First-principles data

* rhombohedral UTlNa2Cl6 (space group R3, rhombohedral): r²SCAN+U opposite-spin valence band edge below the VBM 2.40 eV, energy of the other spin channel's band edge above the conduction band minimum 0.07 eV